Computed values

| compound | system | method | remark | A_iso(²⁹Si) [MHz] | axial spin-dipolar term b of the ²⁹Si A-tensor (A∥ = a_iso + 2b) [MHz] |
|---|---|---|---|---|---|
| c-silicon | Ga–Zn defect pair (Ga_Si–Zn_Si), charge 0, spin 1/2, about Cs symmetry, nucleus: Si with 4 Si at 2.35 to 2.36 Å, 2.35 Å from the atom with the most spin, mean of 2 alike | PBEsol on HSE06 geometries | probably depends on the cell's size; the isotropic part lacks core polarization | -2.16 | -3.11 |